Simulation summary

The beryllium-sulfur pair (BeC–SC) in diamond (carbon) (charge -1, spin 1/2, about Cs symmetry, nucleus: C with 3 C at 1.51 to 1.55 Å and 1 S at 1.70 Å, 1.7 Å from the atom with the most spin, mean of 2 alike) was studied in r²SCAN on HSE06 geometries (remark: in a test radical the isotropic part was over 25% off the all-electron value), where its A_iso(¹³C) equals 62.9 MHz and its axial component b of the carbon-13 hyperfine tensor (A∥ = a + 2b) equals 3.53 MHz.
Within r²SCAN on HSE06 geometries, silver incorporated on the silicon sublattice (AgSi) in 4H-carborundum (4H polytype, charge -1, spin 1, on the hexagonal site of Si, about C3v symmetry, nucleus: C with 3 Si at 1.80 to 1.81 Å and 1 Ag at 2.13 Å, 3.53 Å from the atom with the most spin) (remark: in a test radical the isotropic part was over 25% off the all-electron value) is found to have an A_iso(¹³C) of -2.19 MHz and an axial component b of the carbon-13 hyperfine tensor (A∥ = a + 2b) of -0.76 MHz.